Computed values

r2SCAN+rVV10 with HSE06 band edges run on Rh(111) deposited on zircon-type ZrSiO₄(101) finished: electron barrier = 3.50 eV
r2SCAN+rVV10 run on Rh(111) deposited on rutile-type SnO₂(110) (remark: this method failed a lab check: a work of adhesion's change between two substrates) finished: work of separation = 1.89 J/m², work of adhesion (at most twice the metal's surface energy) = 1.89 J/m², contact angle = 107 degrees